Calculated properties

| Crystal | Space group | Theory | Electron complexity factor (G0W0) | me* (G0W0, lightest direction) [m_0] | Largest principal electron effective mass (G₀W₀) [m_0] | Assured Nv*K* for electrons from one-shot GW | Assured G0W0 electron DOS effective mass [m_0] |
|---|---|---|---|---|---|---|---|
| PdSiS | P213 | G0W0@r2SCAN | 4.4 | 1.53 | 1.53 | 4.4 | 4.10 |